Calculated properties

We ran hybrid DFT (HSE06) on a Re-on-Zn substitution (Re_Zn) in ordered inverse spinel zinc orthostannate [No. 91] (site 4a, first coordination shell 6 × O, average site–O distance 2.13 Å) and found that its dNN(Re–O) at q = +4 is 1.84 angstrom, its off-center displacement of Re (charge state +4) is 0.02 angstrom, its dNN(Re–O) at q = +3 is 1.89 angstrom, its off-center displacement of Re (charge state +3) is 0.04 angstrom, its dNN(Re–O) at q = +2 is 2.00 angstrom and its off-center displacement of Re (charge state +2) is 0.08 angstrom.